Simulation summary

Q: What does PBEsol on r2SCAN+rVV10 geometries give for a freestanding HfO2 membrane with (011) faces and 12 cation layers, derived from the polar oIII polymorph (Pca2_1) (Ps along c, 1×2 surface mesh, O²⁻ added to and removed from the positive and negative faces respectively, 1 each per 74 Å² cell) (remark: not checked against measurements; the bare film is only metastable)?
A: The formation energy per surface charge pair, referenced to the bare film (negative values are favorable) is -2.808 eV.

Q: What does r2SCAN on r2SCAN+rVV10 geometries give for a freestanding Hf0.5Zr0.5O2 membrane with (001) faces and 6 cation layers, derived from the polar oIII polymorph (Pca2_1) (after uptake of 1 HCl on each of the two surfaces of a 26 Å² cell, polar axis [001], Hf and Zr occupying alternate planes, face polarity assigned from the original cut) (remark: not checked against measurements; the film left that phase as it relaxed, and what it became depends on the search; rough, as the bare film leaves this phase)?
A: The E_ads per HCl on the clean slab (negative if exothermic) is -1.909 eV.